optB88-vdW//r²SCAN+rVV10 run on bare Ru(0001) surface, reaction Ru(tmm)(CO)3 → Ru(tmm)(CO)2* + CO* (Ru(tmm)(CO)3 = tricarbonyl(trimethylenemethane)ruthenium) at a full inhibitor layer of 1-hexene (bound by BuCHCH2 → C6H11* + ½ H2; 4.4 per nm²), in-plane cell area 1.57 nm² (remark: not checked against measurements; an unconfirmed saddle; the inhibitors move aside, over an unknown barrier; the top may be a constrained point on the way into the layer) finished: E_TS relative to the separated reactants = 0.26 eV, E_TS − E_IS, with the adsorbed state as initial state (IS) = 0.99 eV, change in transition-state energy on inhibition, inhibited minus uninhibited, most favourable site on each surface = 3.41 eV
rev-vdW-DF2//r²SCAN+rVV10 run on bare W(110), reaction Mo(CO)6 → Mo(CO)6* (between the inhibitors) at a full inhibitor layer of (dimethylamino)dimethyl(octyl)silane (bound by SiMe2(nOct)(NMe2) → SiC11H26N* + CH3*; 1.3 per nm²), 1.48 nm² cell (remark: not checked against measurements; the inhibitors move aside, over an unknown barrier; the top may be a constrained point on the way into the layer) finished: E_TS relative to the separated reactants = 0.08 eV, E_TS − E_IS, with the adsorbed state as initial state (IS) = 0.64 eV
rev-vdW-DF2//r²SCAN+rVV10 run on TiN (100), bare, reaction Ru(EtCp)2 → C14H17Ru* + H* (by C-H scission, on the surface's metal atoms; Ru(EtCp)2 = bis(ethylcyclopentadienyl)ruthenium) at a full inhibitor layer of 1-octanethiol (bound by OctSH → C8H17S* + ½ H2; 5.6 per nm²), in-plane cell area 1.78 nm² (remark: not checked against measurements; from a constrained structure, not a true saddle) finished: E_TS relative to the separated reactants = 6.89 eV, change in transition-state energy on inhibition, inhibited minus uninhibited, most favourable site on each surface = 6.40 eV
optB88-vdW//r²SCAN+rVV10 run on bare Mo(110) surface, reaction [C6H13S]* + Mo(CO)6 → [C6H13S]Mo(CO)5* + CO at a full inhibitor layer of hexanethiol (bound by HexSH → C6H13S* + ½ H2; 5.9 per nm²), in-plane cell area 1.54 nm² (remark: not checked against measurements; the top may be a constrained point on the way into the layer) finished: E_TS relative to the separated reactants = 5.67 eV
r²SCAN+rVV10 run on bare Cu(111) surface, reaction HfCp(OMe)3 → Hf(C5H5)(OMe)2* + OMe* (HfCp(OMe)3 = (cyclopentadienyl)trimethoxohafnium) at a full inhibitor layer of butanethiol (bound by BuSH → C4H9S* + ½ H2; 6.1 per nm²), less one molecule per cell,, in-plane cell area 1.48 nm² (remark: not checked against measurements; the inhibitors move aside, over an unknown barrier) finished: E_TS relative to the separated reactants = 1.93 eV, E_TS − E_IS, with the adsorbed state as initial state (IS) = 2.76 eV, change in transition-state energy on inhibition, inhibited minus uninhibited, most favourable site on each surface = 2.68 eV
ωB97M-V//r²SCAN+rVV10 run on a-SiO2 (4.1 OH/nm²), reaction CCTBA → Co2(CO)5(C6H10)* + CO (CCTBA = dicobalt hexacarbonyl tert-butylacetylene) at a full inhibitor layer of (dimethylamino)trimethylsilane (bound by SiMe3(NMe2) + H* → SiC3H9* + C2H7N; 2.8 per nm²), less one molecule per cell,, in-plane cell area 1.45 nm² (remark: not checked against measurements; from a constrained structure, not a true saddle; its electronic state is in doubt; one patch of a glass that a learned potential made; the slab has a lower form) finished: E_TS relative to the separated reactants = 0.41 eV, E_TS − E_IS, with the adsorbed state as initial state (IS) = 1.35 eV, change in transition-state energy on inhibition, inhibited minus uninhibited, most favourable site on each surface = 0.09 eV
optB88-vdW//r²SCAN+rVV10 run on a-MoO3 with 4.1 OH/nm² (Mo native oxide model), reaction O-[C4H12NSi]* + Ru(EtCp)2 → O-Ru(EtCp)* + [C4H12NSi]EtCp (Ru(EtCp)2 = bis(ethylcyclopentadienyl)ruthenium) at a full inhibitor layer of bis(dimethylamino)dimethylsilane (bound by SiMe2(NMe2)2 + H* → SiC4H12N* + C2H7N; 2.0 per nm²), less one molecule per cell,, in-plane cell area 1.46 nm² (remark: not checked against measurements; from a constrained structure, not a true saddle; its electronic state is in doubt; one patch of a glass that a learned potential made) finished: E_TS relative to the separated reactants = 2.12 eV
r²SCAN+rVV10 run on NiAl (110), bare, reaction HfCl4 → HfCl3* + Cl* at a full inhibitor layer of butanethiol (bound by BuSH → C4H9S* + ½ H2; 6.5 per nm²), in-plane cell area 0.92 nm² (remark: not checked against measurements; an inhibitor lifts off the surface, over an unknown barrier; from a constrained structure, not a true saddle; includes a rearrangement of the surface; its electronic state is in doubt; the inhibitors move aside, over an unknown barrier) finished: E_TS relative to the separated reactants = 2.77 eV, E_TS − E_IS, with the adsorbed state as initial state (IS) = 3.10 eV, change in transition-state energy on inhibition, inhibited minus uninhibited, most favourable site on each surface = 3.94 eV
rev-vdW-DF2//r²SCAN+rVV10 run on a-HfO2 (6.7 OH/nm²), reaction [C7H7N]H* + Hf(NMe2)4 → [C7H7N]Hf(NMe2)3* + HNMe2 (Hf(NMe2)4 = tetrakis(dimethylamido)hafnium) at a full inhibitor layer of p-toluidine (bound by toluidine + OH* → C7H8N* + H2O; 4.2 per nm²), less one molecule per cell,, in-plane cell area 1.19 nm² (remark: not checked against measurements; an unconfirmed saddle; one patch of a glass that a learned potential made; other bonds change too) finished: E_TS relative to the separated reactants = 1.38 eV, E_TS − E_IS, with the adsorbed state as initial state (IS) = 2.12 eV
optB88-vdW//r²SCAN+rVV10 run on bare RuO2(110), reaction HfCl4 → HfCl3* + Cl* at a full inhibitor layer of aniline (bound by aniline → C6H6N* + H*; 1.7 per nm²), 1.18 nm² cell (remark: not checked against measurements; an unconfirmed saddle; its electronic state is in doubt; r2SCAN+rVV10's magnetism here may be an artefact; the inhibitors move aside, over an unknown barrier) finished: E_TS relative to the separated reactants = -2.85 eV, E_TS − E_IS, with the adsorbed state as initial state (IS) = 0.00 eV, change in transition-state energy on inhibition, inhibited minus uninhibited, most favourable site on each surface = 0.31 eV
r²SCAN+rVV10 run on bare CoSi2(111) with the surface stacking sequence Si/Co/Si, reaction [C6H5N]H* + HfCl4 → [C6H5N]HfCl3* + HCl at a full inhibitor layer of aniline (bound by aniline → C6H6N* + H*; 3.6 per nm²), in-plane cell area 1.10 nm² (remark: not checked against measurements; from a constrained structure, not a true saddle; the true top may be higher) finished: E_TS relative to the separated reactants = 1.14 eV, E_TS − E_IS, with the adsorbed state as initial state (IS) = 1.84 eV
rev-vdW-DF2//r²SCAN+rVV10 run on amorphous Si3N4, surface groups: 4.3 NH2/nm² + 4.3 NH/nm², reaction N-H* + Hf(NMe2)4 → N-Hf(NMe2)3* + HNMe2 (Hf(NMe2)4 = tetrakis(dimethylamido)hafnium) at a full inhibitor layer of benzoic acid (bound by PhCOOH + NH2* → C7H5O2* + NH3; 4.3 per nm²), less one molecule per cell,, in-plane cell area 1.16 nm² (remark: not checked against measurements; a higher saddle may lie on the way; its edge-sharing tetrahedra may be unusually reactive; one patch of a glass that a learned potential made; the slab has a lower form) finished: E_TS relative to the separated reactants = 3.38 eV, E_TS − E_IS, with the adsorbed state as initial state (IS) = 4.04 eV, change in transition-state energy on inhibition, inhibited minus uninhibited, most favourable site on each surface = 4.02 eV